First-principles data

Ni replacing Fe (NiFe) in IrFe3Sc2 (R-3m, #166) (substitution level 1/12) was studied in HSE06, where its average DOS within approximately ±0.4 eV of the Fermi level equals 0.315 states/eV per atom, its spin polarisation of the electronic states near the Fermi level equals -18.58 %, its net spin magnetic moment per cell equals 26.18 Bohr magnetons and its largest atomic spin magnetic moment equals 3.013 Bohr magnetons.
Ca6Li2NaN3Te3 (C2/m, #12) was studied in r²SCAN, where its formation energy equals -1.25 eV atom⁻¹.
Within PBEsol, Co7Ta6 mu phase is found to have a volume of 13.2 Å³ per atom.
Within r²SCAN, the (100) face of Cu2SrSiS4 (I-42m, #121) (15.3-Å-thick slab) is found to have an ionization potential of 4.88 eV.